Calculated properties

formula	system	functional	remark	initial-state O 1s binding-energy shift (relative to its element's mean in the defect-free film) [eV]	initial-state O 1s binding-energy shift (relative to the same atom without the defect) [eV]
non-crystalline InGaZnO4	O atom (neighbours Ga at 1.78 Å (which has 4 O), In at 2.07 Å (6 O), In at 2.36 Å (6 O); 2.98 Å from the defect) at an O vacancy holding two H (charge 0; as two H on metals; the missing O was bonded to 2 In and 1 Zn; nearest metals In at 2.0 Å, In at 2.4 Å, Zn at 3.2 Å, Ga at 3.3 Å and Ga at 3.6 Å)	r²SCAN	not checked against measurements; a learned potential made the glass; with the core hole its sign may differ	-0.45	-0.52